K3ScSi2O7 in #194, electrons by r²SCAN with spin–orbit coupling → peak τ-scaled power factor σS²/τ at 900 K 16 ×10¹⁰ W/(m K² s)
BiSbTe3 in #160, electrons by r²SCAN with spin–orbit coupling (remark: The undoped crystal's own electrons and holes change the coefficient by 10 μV/K or more up to 10¹⁹ per cm³ at 300 K, up to 10¹⁹ at 600 K and up to 10²⁰ at 900 K, and the second set's often at heavier doping and lower temperature too. Those values, of which some even have their sign reversed, hang on the gap, and on giving electrons and holes the same relaxation time. r2SCAN usually makes a gap too narrow. HSE06 gives these bands a gap of 0.06 eV) → maximum PF/τ at 900 K with a Seebeck coefficient of at least 100 μV/K in magnitude 34 ×10¹⁰ W/(m K² s)
Bi2Sn3Te2S4 in #166, electrons by HSE06 with spin–orbit coupling → peak τ-scaled power factor σS²/τ at room temperature 4.4 ×10¹⁰ W/(m K² s), peak τ-scaled power factor σS²/τ at 600 K 16 ×10¹⁰ W/(m K² s), peak τ-scaled power factor σS²/τ at 900 K 28 ×10¹⁰ W/(m K² s)
CuScOSe in P4/nmm, electrons by HSE06 with spin–orbit coupling → peak τ-scaled power factor σS²/τ at room temperature 24 ×10¹⁰ W/(m K² s), peak τ-scaled power factor σS²/τ at 600 K 56 ×10¹⁰ W/(m K² s), peak τ-scaled power factor σS²/τ at 900 K 79 ×10¹⁰ W/(m K² s)
WSeS in P-3m1, electrons by r²SCAN with spin–orbit coupling (remark: The undoped crystal's own electrons and holes change the coefficient by 10 μV/K or more up to 10¹⁹ per cm³ at 900 K, and the second set's often at heavier doping and lower temperature too. Those values hang on the gap, and on giving electrons and holes the same relaxation time. r2SCAN usually makes a gap too narrow. HSE06 gives these bands a gap of 0.96 eV) → maximum PF/τ at 600 K with a Seebeck coefficient of at least 100 μV/K in magnitude 17 ×10¹⁰ W/(m K² s)
Y2Ti4O11 in C2/c, electrons by HSE06 with spin–orbit coupling (remark: The electrons are so heavy that they may hop rather than move in bands, which the calculation assumes) → peak τ-scaled power factor σS²/τ at room temperature 6.5 ×10¹⁰ W/(m K² s), peak τ-scaled power factor σS²/τ at 600 K 7.5 ×10¹⁰ W/(m K² s), peak τ-scaled power factor σS²/τ at 900 K 8.0 ×10¹⁰ W/(m K² s)
ordered Cd0.8Zn0.2S in #160, holes by HSE06 with spin–orbit coupling → maximum PF/τ at room temperature with a Seebeck coefficient of at least 100 μV/K in magnitude 8.0 ×10¹⁰ W/(m K² s)
LaYCu2O2S2 in #99, electrons by HSE06 with spin–orbit coupling → maximum PF/τ at room temperature with a Seebeck coefficient of at least 100 μV/K in magnitude 2.7 ×10¹⁰ W/(m K² s), maximum PF/τ at 600 K with a Seebeck coefficient of at least 100 μV/K in magnitude 8.0 ×10¹⁰ W/(m K² s)
Ca2Bi2Se5 in #164, holes by r²SCAN with spin–orbit coupling (remark: The undoped crystal's own electrons and holes change the coefficient by 10 μV/K or more up to 10¹⁸ per cm³ at 600 K and up to 10¹⁹ at 900 K, and the second set's often at heavier doping and lower temperature too. Those values, of which some even have their sign reversed, hang on the gap, and on giving electrons and holes the same relaxation time. r2SCAN usually makes a gap too narrow. HSE06 gives these bands a gap of 0.72 eV) → peak τ-scaled power factor σS²/τ at 900 K 9.3 ×10¹⁰ W/(m K² s)
BiCuPtS3 in P212121, electrons by r²SCAN with spin–orbit coupling (remark: The undoped crystal's own electrons and holes change the coefficient by 10 μV/K or more up to 10¹⁹ per cm³ at 600 K and up to 10²⁰ at 900 K, and the second set's often at heavier doping and lower temperature too. Those values hang on the gap, and on giving electrons and holes the same relaxation time. r2SCAN usually makes a gap too narrow) → peak τ-scaled power factor σS²/τ at room temperature 6.9 ×10¹⁰ W/(m K² s), peak τ-scaled power factor σS²/τ at 600 K 16 ×10¹⁰ W/(m K² s), peak τ-scaled power factor σS²/τ at 900 K 22 ×10¹⁰ W/(m K² s)
ordered Ge0.4375Si0.5625 in #6, electrons by HSE06 with spin–orbit coupling → maximum PF/τ at 600 K with a Seebeck coefficient of at least 100 μV/K in magnitude 39 ×10¹⁰ W/(m K² s)
AlSe in P63/mmc, holes by r²SCAN with spin–orbit coupling → peak τ-scaled power factor σS²/τ at 600 K 21 ×10¹⁰ W/(m K² s), peak τ-scaled power factor σS²/τ at 900 K 33 ×10¹⁰ W/(m K² s)
BaWO4-II, holes by r²SCAN with spin–orbit coupling (remark: The holes are so heavy that they may hop rather than move in bands, which the calculation assumes) → peak τ-scaled power factor σS²/τ at 600 K 4.4 ×10¹⁰ W/(m K² s), peak τ-scaled power factor σS²/τ at 900 K 4.5 ×10¹⁰ W/(m K² s)
Bi2GeO5 in C2/c, holes by HSE06 with spin–orbit coupling (remark: The holes are so heavy that they may hop rather than move in bands, which the calculation assumes) → peak τ-scaled power factor σS²/τ at room temperature 12 ×10¹⁰ W/(m K² s), peak τ-scaled power factor σS²/τ at 600 K 14 ×10¹⁰ W/(m K² s), peak τ-scaled power factor σS²/τ at 900 K 15 ×10¹⁰ W/(m K² s)
AgAuTeSe3 in #11, electrons by r²SCAN with spin–orbit coupling (remark: The undoped crystal's own electrons and holes change the coefficient by 10 μV/K or more up to 10¹⁹ per cm³ at 300 K, up to 10²⁰ at 600 K and up to 10²⁰ at 900 K, and the second set's often at heavier doping and lower temperature too. Those values, of which some even have their sign reversed, hang on the overlap, and on giving electrons and holes the same relaxation time. r2SCAN can close a real gap. HSE06 gives these bands a gap of 0.28 eV) → peak τ-scaled power factor σS²/τ at room temperature 10 ×10¹⁰ W/(m K² s), peak τ-scaled power factor σS²/τ at 600 K 28 ×10¹⁰ W/(m K² s), peak τ-scaled power factor σS²/τ at 900 K 44 ×10¹⁰ W/(m K² s)
Ca4Cu3Zn2P5 in #194, holes by r²SCAN with spin–orbit coupling (remark: The undoped crystal's own electrons and holes change the coefficient by 10 μV/K or more up to 10¹⁹ per cm³ at 300 K, up to 10¹⁹ at 600 K and up to 10²⁰ at 900 K, and the second set's often at heavier doping and lower temperature too. Those values hang on the gap, and on giving electrons and holes the same relaxation time. r2SCAN usually makes a gap too narrow. HSE06 gives these bands a gap of 0.59 eV) → maximum PF/τ at 900 K with a Seebeck coefficient of at least 100 μV/K in magnitude 14 ×10¹⁰ W/(m K² s)
CsGa7 in #166, holes by r²SCAN with spin–orbit coupling (remark: The undoped crystal's own electrons and holes change the coefficient by 10 μV/K or more up to 10²⁰ per cm³ at 300 K, up to 10²⁰ at 600 K and up to 10²⁰ at 900 K, and the second set's often at heavier doping and lower temperature too. Those values, of which some even have their sign reversed, hang on the overlap, and on giving electrons and holes the same relaxation time. r2SCAN can close a real gap. HSE06 gives these bands no gap) → peak τ-scaled power factor σS²/τ at 600 K 0.029 ×10¹⁰ W/(m K² s), peak τ-scaled power factor σS²/τ at 900 K 0.0072 ×10¹⁰ W/(m K² s)
ordered W0.75Mo0.25Te0.5Se1.5 in #187, electrons by HSE06 with spin–orbit coupling → peak τ-scaled power factor σS²/τ at room temperature 25 ×10¹⁰ W/(m K² s), peak τ-scaled power factor σS²/τ at 600 K 50 ×10¹⁰ W/(m K² s), peak τ-scaled power factor σS²/τ at 900 K 74 ×10¹⁰ W/(m K² s)
Na2BeB2O5 in C2/c, holes by HSE06 with spin–orbit coupling (remark: The holes are so heavy that they may hop rather than move in bands, which the calculation assumes) → peak τ-scaled power factor σS²/τ at room temperature 13 ×10¹⁰ W/(m K² s), peak τ-scaled power factor σS²/τ at 600 K 16 ×10¹⁰ W/(m K² s), peak τ-scaled power factor σS²/τ at 900 K 17 ×10¹⁰ W/(m K² s)
CdIn4Sb4Se in #160, holes by r²SCAN with spin–orbit coupling (remark: The undoped crystal's own electrons and holes change the coefficient by 10 μV/K or more up to 10¹⁸ per cm³ at 300 K, up to 10¹⁹ at 600 K and up to 10²⁰ at 900 K, and the second set's often at heavier doping and lower temperature too. Those values, of which some even have their sign reversed, hang on the gap, and on giving electrons and holes the same relaxation time. r2SCAN can close a real gap. HSE06 gives these bands a gap of 0.09 eV) → peak τ-scaled power factor σS²/τ at room temperature 2.6 ×10¹⁰ W/(m K² s), peak τ-scaled power factor σS²/τ at 600 K 7.7 ×10¹⁰ W/(m K² s), peak τ-scaled power factor σS²/τ at 900 K 14 ×10¹⁰ W/(m K² s)
YCuS2 in P212121, electrons by r²SCAN with spin–orbit coupling → maximum PF/τ at 600 K with a Seebeck coefficient of at least 100 μV/K in magnitude 26 ×10¹⁰ W/(m K² s)
anti-K2NiF4-type Ba4As2O, electrons by r²SCAN with spin–orbit coupling (remark: The undoped crystal's own electrons and holes change the coefficient by 10 μV/K or more up to 10¹⁸ per cm³ at 900 K, and the second set's often at heavier doping and lower temperature too. Those values hang on the gap, and on giving electrons and holes the same relaxation time. r2SCAN usually makes a gap too narrow. HSE06 gives these bands a gap of 1.13 eV) → peak τ-scaled power factor σS²/τ at 900 K 17 ×10¹⁰ W/(m K² s)
K4Be3O5 in #15, holes by HSE06 with spin–orbit coupling (remark: The holes are so heavy that they may hop rather than move in bands, which the calculation assumes) → peak τ-scaled power factor σS²/τ at 600 K 8.6 ×10¹⁰ W/(m K² s), peak τ-scaled power factor σS²/τ at 900 K 10 ×10¹⁰ W/(m K² s)
LuAl3C3 in #194, holes by HSE06 with spin–orbit coupling → peak τ-scaled power factor σS²/τ at 600 K 15 ×10¹⁰ W/(m K² s), peak τ-scaled power factor σS²/τ at 900 K 29 ×10¹⁰ W/(m K² s)